HSE06 predicts that a 2D slab of VReS4 (isotropic in-plane strain of +2%) has an electron affinity of 4.74 eV.
PBEsol predicts that zirconium titanate (space group Pmn21) has a volume of 18.8 Å³/atom.